Calculated properties

Calculations on Li3SnGe2 (I41/a) with rev-vdW-DF2 yield a net moment of 0.0 μB per atom.
Calculations on Na3AgGeTe4 (P-43n) with r²SCAN+rVV10 yield a net moment of 0.0 μB per atom.
With DFT-r2SCAN, we obtain for In2BaO3 (P6322, #182) a net moment of 0.0 μB per atom.
With r²SCAN+U, we obtain for MoCrAlO6 (P42nm, #102) a net moment of 0.0 μB per atom.